Calculated properties

- HfO2 (Pca21), vacancy of Hf, charge -3, spin 1/2, about C1 symmetry, nucleus: Hf with 7 O at 2.03 to 2.26 Å, 3.2 Å from the atom with the most spin: PBEsol on HSE06 geometries (remark: this charge is never the stable one; the electron may be partly the host's own; the isotropic part lacks core polarization) A$_{iso}$(¹⁷⁷Hf) -3.50 MHz, axial hyperfine constant b of hafnium-177 with A∥ = a + 2b -0.15 MHz